- Cu3OCl2 (Imm2), (011) surface: DFT (r2SCAN) surface formation energy 0.2 J/m^2
- Pt2BP7F24(031) surface (Pm, No. 6): r2SCAN+rVV10 surface formation energy 0.1 J/m^2
- La2HfN3(10-12) surface (P-3m1, No. 164): DFT (r2SCAN) (remark: on (10−12), with the saddle 0.41 eV below the gas) NH3 dissociation barrier starting from the gas-phase molecule at the r2SCAN level 0.00 eV
- AgHgCdTe3 (C2/m), (001) surface: DFT (r2SCAN) surface formation energy 0.1 J/m^2
- NiPt2Cu (P4/mmm, No. 123): DFT (r2SCAN) net magnetic moment μ 0.3 μ_B/atom
- Mg7Co2O9 (Cmmm, No. 65): r2SCAN+U volumetric mass density 4.25 g/cm3, decomposition energy ΔEd (compound minus competing phases) 0 meV atom⁻¹
- Ga2AlP3 (Cc, No. 9), point defect H_{i}: DFT (r2SCAN) binding energy for single-H insertion -2.01 eV, effective volume of one added hydrogen atom 10.7 Å³, change in total cell magnetisation on addition of one hydrogen atom 1 μ_B
- dhcp La (P63/mmc), (20-21) surface: DFT (r2SCAN) surface formation energy 0.8 J/m^2
- Ga24RhB7N32 (P1): hybrid DFT (HSE06) calculated VBM–CBM gap 1.7 eV
- HfTi2Ga (Cmcm): DFT (r2SCAN) formation energy -0.3 eV/atom
- Ti6Sn2B (Fm-3m): DFT (r2SCAN) net magnetic moment μ 0.0 μ_B/atom
- HgZnGa3As3Se2 (Cc, No. 9): DFT (r2SCAN) V/N 24 Å³ per atom
- Ba4Nb2O9 (P63/m, No. 176): DFT (r2SCAN) calculated VBM–CBM gap 4.1 eV
- GaTi2VO8 (Pc, No. 7): r2SCAN+rVV10 V/N 10 Å³ per atom
- Li7SrCo10Al12 (P4/nmm): DFT (r2SCAN) formation energy -0.4 eV/atom
- Fe7Au2Al (Pmma, No. 51): DFT (r2SCAN) (remark: the magnetic order is undecided) site magnetic moment (max.) 3.12 μ_B, saturation magnetisation μ_0M_s 1.66 T, magnitude of the spin polarization at the Fermi level 55 %, energy gain of the FM state over the most stable alternative spin configuration 3 meV per magnetic atom
- Ba2HfOsO6 (Fm-3m, No. 225): DFT (PBEsol) shear modulus μ 98 GPa, Young's modulus 249 GPa
- SrY2Al8C8 (P2/m), (001) surface: DFT (r2SCAN) (remark: may be polar) surface formation energy 1.0 J/m^2
- InMo3Te3 (P63/m, No. 176): DFT (r2SCAN) net magnetic moment μ 0.0 μ_B/atom
- ZrTe (P-6m2): r2SCAN+rVV10 shear modulus μ 61 GPa, Young's modulus 153 GPa
- Sc6TaTe7I7 (P-3, No. 147): r2SCAN+D4 formation energy -1.2 eV/atom
- NaLiSiB3 (R-3m, No. 166): r2SCAN+rVV10 volumetric mass density 1.93 g/cm3, decomposition energy ΔEd (compound minus competing phases) 69 meV atom⁻¹, atomisation energy per atom 4.53 eV/atom
- Mg34SiTe36 (P-4m2, No. 115): hybrid DFT (HSE06) calculated VBM–CBM gap 1.6 eV
- Bi2Hg3OF10 (P1, No. 1): hybrid DFT (HSE06) calculated minimum direct band gap 4.31 eV
- SrNd2O4 (Pnma, No. 62): DFT (r2SCAN) shear modulus μ 50 GPa, Young's modulus 126 GPa
- LiAuO2 (P42/mmc): hybrid DFT (HSE06) calculated VBM–CBM gap 2.8 eV
- SnTe (P41212, No. 92): rev-vdW-DF2 formation energy -0.3 eV/atom; vs lab value: SnTe (cubic, Fm-3m): formation enthalpy -61 kJ/mol
- RbLa3Hf4Sb2Te2O24 (P1, No. 1): hybrid DFT (HSE06) calculated VBM–CBM gap 5.0 eV
- BiHf3N2(0001) surface (P63/mmc, No. 194): DFT (r2SCAN) electron work function 4.5 eV
- MoB4(01-12) surface (R-3m, No. 166): r2SCAN+rVV10 surface formation energy 3.1 J/m^2
- Ga2Al7 (R-3m, No. 166): DFT (r2SCAN) formation energy 0.0 eV/atom
- Ag15Hg(AsO4)(SO4)3Te4 (R3, No. 146): DFT (r2SCAN) B0 45 GPa